When Sc$_4$TiVNi$_6$ in #12 (pressure: 5 GPa) is calculated with r2SCAN (remark: without LO-TO splitting), the highest optical phonon frequency at Γ is 294 cm^-1.

When unstrained PbO2 (β, P42/mnm) is measured, the optical gap is 1.7 eV. When beta-PbO2 in P42/mnm (-2.4% biaxial strain in the (100) plane) is calculated with QSGW (remark: doubtful: the step to a band edge, which was taken from another method's bands, may not hold here), the calculated bandgap energy is 0.94 eV.

When Cd3Zn2SSe4 in R3m is calculated with r2SCAN, the lattice constant a is 4.156 Å, the lattice constant c is 51.41 Å, the density ρ is 5.285 g/cm³ and the average nearest-neighbor distance is 2.515 Å.

We ran r2SCAN on W$_4$NbC$_5$ in #38 and found that its room-temperature resistivity is 16.4 micro-ohm cm.